| formula | system | functional | nearest-neighbour H–Ir spacing (minimum) [Å] | Bader-analysis charge state of the hydrogen solute (negative = electrons gained) [e] | Δδ_n (normal expansion, relative to clean GB) [Å] |
|---|---|---|---|---|---|
| H at the Σ3 (112)[1-10] symmetric tilt grain boundary in fcc Ir | interstitial, 2.76 solute atoms per nm² | r²SCAN | 1.76 | -0.09 | 0.05 |